Simulation summary

When Nb on Hf's site next to interstitial H in monoclinic HfO2 in P21/c (net spin 0 μB at charge 0 and 1 μB at charge -1) is calculated with DD-r²SCAN, the trap level E_t − E_v (0/-1) is 4.64 eV and the trap depth E_c − E_t (0/-1) is 1.94 eV.
When an unsupported monoclinic θ-Al2O3(-201) film (C2/m, 6 cation layers) (2×1 slab with H2O adsorbed on both sides, 2 per 41 Å² on each, indexed to a 11.8 × 2.9 × 5.6 Å cell) is calculated with r²SCAN+rVV10 (remark: not checked against measurements), the eff. coordination no., cation layer 1 from the surface, avg. of both faces is 4.9, the eff. coordination no., cation layer 2 from the surface, avg. of both faces is 4.8 and the eff. coordination no., cation layer 3 from the surface, avg. of both faces is 4.9.
We ran r²SCAN+rVV10//rev-vdW-DF2 on atomic Cl adsorbed on Si-terminated Mo3Si(110) precovered with 14.8 F per nm² (1.35 nm² cell) (remark: the same calculation in rev-vdW-DF2 missed its lab check on clean surfaces; the surface itself rearranges; the layer has a lower arrangement that the search missed; may include a further rebuilding of the surface) and found that its adsorption energy, with more negative values meaning stronger binding is -3.34 eV.
We ran PBEsol ΔSCF on r²SCAN+rVV10 geometries on a C atom (in a molecule with no bond to the surface; bonded to O and Co; one of 2 alike) of intact adsorbed CoCp(CO)2 on a-InGaZnO4 with OH coverage of 6.9 nm⁻² (surface concentration Γ = 0.86 nm⁻²) (remark: not checked against measurements; one small patch, and a learned potential made the glass; the surface is metastable, as it has a lower form; less sure, as electrons probably drifted into a level that the hole pulls down) and found that its core-level C 1s binding-energy shift (relative to C bonded to O and Co in gaseous CoCp(CO)2) is -0.45 eV.